## CoNi3O4 (Cmmm), Ga substituting for Co, 1 in 4
DFT (PBE) results
a: 6.016 angstrom
cell parameter along the b axis: 8.511 angstrom
length of lattice vector c: 2.985 angstrom
mean distance between the dopant and its 6 nearest neighbours: 2.026 angstrom
lattice volume change on a per-atom basis: 0.608 %

## tetragonal BiOBr
r2SCAN+D3(BJ) results
a: 3.923 angstrom
length of lattice vector c: 8.165 angstrom
experiment: a = 3.93, c = 8.13 Å (E0_1 type)

## MoNb2TiN4 (P-3m1)
DFT (PBEsol) results
a: 2.898 angstrom
length of lattice vector c: 11.20 angstrom

## LuF3 (P-3m1)
DFT (PBE) results
a: 3.873 angstrom
length of lattice vector c: 4.252 angstrom
density: 6.974 g/cm^3
mean nearest-neighbour distance: 2.204 angstrom
minimum nearest-neighbour distance: 2.126 angstrom
experiment: LuF3 (Pnma): density = 8.3 g/cm³

## AlScYN3 (P3m1)
DFT (PBE) results
a: 3.209 angstrom
length of lattice vector c: 7.776 angstrom

## WMo (Cmmm)
DFT (PBE) results
a: 3.167 angstrom
cell parameter along the b axis: 4.487 angstrom
length of lattice vector c: 4.486 angstrom
density: 14.57 g/cm^3
mean nearest-neighbour distance: 2.746 angstrom
minimum nearest-neighbour distance: 2.746 angstrom

## GeSiCSn (R3m)
DFT (PBEsol) results
a: 3.725 angstrom
length of lattice vector c: 18.36 angstrom
density: 5.226 g/cm^3
mean nearest-neighbour distance: 2.094 angstrom
minimum nearest-neighbour distance: 1.890 angstrom

## OsCaSrH6 (F-43m), Os-site Ru, 1 in 4
r2SCAN meta-GGA results
a: 7.428 angstrom
mean distance between the dopant and its 6 nearest neighbours: 1.713 angstrom
lattice volume change on a per-atom basis: -0.278 %

## Ga2InN3 (P3m1), Ga-site Al (site 2 of 4), 1 in 12
DFT (PBEsol) results
a: 3.288 angstrom
length of lattice vector c: 16.20 angstrom
mean distance between the dopant and its 4 nearest neighbours: 1.932 angstrom
lattice volume change on a per-atom basis: -0.416 %

## Pd4Se (P-421c)
DFT (PBEsol) results
a: 5.224 angstrom
length of lattice vector c: 5.639 angstrom
density: 10.89 g/cm^3
mean nearest-neighbour distance: 2.455 angstrom
minimum nearest-neighbour distance: 2.455 angstrom
experiment: a = 5.232, c = 5.647 Å (tetragonal), density = 10.74 g/cm³ (pycnometry)

## NbTaLi2O6 (R3), Li-site Ni (site 1 of 2), 1 in 8
DFT (PBE) results
a: 5.190 angstrom
length of lattice vector c: 14.00 angstrom
mean distance between the dopant and its 6 nearest neighbours: 2.157 angstrom
lattice volume change on a per-atom basis: 0.329 %

## hexagonal La2O3 (P-3m1), O-site P (4-fold site), 1 in 18
DFT (PBE) results
a: 4.023 angstrom
length of lattice vector c: 6.223 angstrom
mean distance between the dopant and its 4 nearest neighbours: 2.779 angstrom
lattice volume change on a per-atom basis: 4.814 %